LiGdGe30Te24Se8 [P1] was studied in HSE06, where its calculated band gap equals 0.54 eV.